DFT results

1. cubic Nb (space group #229), S substituting for Nb at the unstable stacking fault for 1/2[11̄1] slip on (110): r2SCAN (remark: not checked against measurements; a lower structure may be missing) segregation energy (on the site nearest the fault plane, negative if bound) -0.688 eV, change in the fault energy per 1% of sites (estimated for a dilute random solution) -20.2 mJ/m²
2. hexagonal CSi (space group #186), Sb_Si at the (0001) double Shockley stacking fault (2SSF) of type (6,2), 4H polytype, Zhdanov symbol read towards the Si-terminated face, charge state q = +1: HSE06 on r²SCAN geometries (VASP) (remark: not checked against measurements; uncertain by about 0.01 eV from the potential step across the fault) segregation energy (on the site nearest the fault plane, negative if bound, from the bulk's hexagonal site, from the side of the polar fault on which the guest's energy is lower) 0.117 eV, segregation energy (on the lowest site near the fault, negative if bound, from the bulk's hexagonal site, from the side of the polar fault on which the guest's energy is lower) 0.048 eV